Simulation summary

Task: estimate the r2SCAN+rVV10 result for a surface Ir atom (bonded to 9 Ir, and to O of the adsorbate; level with the adsorbate-free surface's top heavy atom; one of 2 alike) beside intact adsorbed Si(OEt)4 on uncovered (111) face of iridium (areal coverage of 0.98 per square nanometer).
Answer: smallest bond length d(Ir–Ir) 2.69 Å, maximum bond distance r_max(Ir–Ir) 2.74 Å and Ir–O(ads) bond length 2.42 Å